PbHgBr4, sheet by WC → ionization potential (IP) 6.83 eV
Hf3S4Se2, sheet, -1.5% biaxial strain in its plane by DFT (r2SCAN) → ionization potential (IP) 6.13 eV
WMoS4, 2D slab, uniaxial ε = +3.2% along the shortest lattice translation by DFT-PBEsol → ionization potential (IP) 5.85 eV
SnPtSe4, 2D slab, in-plane strain: +1%, biaxial by revPBE → ionization potential (IP) 5.41 eV
Sn3ZnO4, 2D slab, in-plane strain: +1.5%, biaxial by r2SCAN+rVV10 (remark: doubtful) → ionization potential (IP) 5.57 eV
GeBi2Te4, sheet by optB88-vdW (remark: doubtful) → ionization potential (IP) 4.87 eV
PtSSe, sheet, on the lattice of SnSSe by rSCAN (remark: doubtful) → ionization potential (IP) 6.63 eV
SnBiSbTe4, 2D slab, in-plane strain: +1.5%, biaxial by PW91 → ionization potential (IP) 5.23 eV
gallium monotelluride (GaTe), 2D slab, in-plane strain: +1%, biaxial by DFT (r2SCAN) → ionization potential (IP) 5.26 eV
WMoTe4, 2D slab by HSE06@PBE → ionization potential (IP) 4.88 eV
GeSb2SeTe3, 2D slab by DFT (r2SCAN) (remark: doubtful) → ionization potential (IP) 5.10 eV
TiCrCl6, 2D slab by DFT-PBEsol → ionization potential (IP) 5.16 eV
MgY2H8, 2D slab by HSEsol → ionization potential (IP) 7.57 eV
Ge2MoCrTe6, 2D slab, +1% in-plane uniaxial strain perpendicular to the shortest lattice vector by rVV10 → ionization potential (IP) 5.13 eV
WMoSe4, 2D slab by DFT (r2SCAN) → ionization potential (IP) 5.32 eV
moly disulfide (MoS2), 2D slab, at the lattice parameters of MoSe2 by PBE0@PBE → ionization potential (IP) 6.28 eV